r²SCAN on HSE06 geometries predicts that the Si-Si pair (Si_{Hf}–Si_{Hf}) in monoclinic hafnium(IV) oxide (charge +1, spin 1/2, about C1 symmetry, nucleus: Si with 5 O at 1.70 to 1.89 Å, part of the defect, 1.75 Å from the atom with the most spin) has a net spin on the atom (in its Voronoi cell) of -0.007 electrons.

r²SCAN on HSE06 geometries predicts that Co at the Si position (Co_{Si}) in 3C-carborundum in #216 (3C polytype, charge 0, spin 1/2, about Cs symmetry, nucleus: C with 3 Si at 1.85 to 1.86 Å and 1 Co at 1.94 Å, 1.94 Å from the atom with the most spin) has a net spin on the atom (in its Voronoi cell) of 0.130 electrons.